Calculated properties

## tetragonal AgI2Tl in #123
RPBE results
minimum optical phonon frequency ω_min at the Γ point (imaginary modes negative): -53.86 1/cm

## trigonal HgSe2Zn in #156
Stillinger-Weber (force field) results
minimum optical phonon frequency ω_min at the Γ point (imaginary modes negative): 15.18 1/cm

## SnSi5 in P3m1
PET-OMat-S (machine-learned potential) results
minimum optical phonon frequency ω_min at the Γ point (imaginary modes negative): 65.61 1/cm

## MoSe2, two-dimensional crystal, εxx = +1%, other strain components zero, x ∥ shortest lattice vector
Stillinger-Weber (force field) results
minimum optical phonon frequency ω_min at the Γ point (imaginary modes negative): 166.5 1/cm

## Ga2TeSe, sheet
DFT (PBEsol) results
minimum optical phonon frequency ω_min at the Γ point (imaginary modes negative): 47.90 1/cm

## tetragonal O6Pb2RuSn in #123
SevenNet-0 (machine-learned potential) results
minimum optical phonon frequency ω_min at the Γ point (imaginary modes negative): -124.5 1/cm

## BN in P-6m2, +0.5% uniaxial strain along [11-20]
DFT (LDA) results
minimum optical phonon frequency ω_min at the Γ point (imaginary modes negative): 59.38 1/cm

## monoclinic Hg3MgSe4 in #6
MACE-MPA-0 (machine-learned potential) results
minimum optical phonon frequency ω_min at the Γ point (imaginary modes negative): 18.88 1/cm